Calculations on Ti4TaCo5 (space group P4/mmm, no. 123) with r2SCAN + spin-orbit coupling yield an orbital moments (spins along c, Ta) of -0.061 μB and an orbital moments (spins along [110], Ta) of -0.066 μB.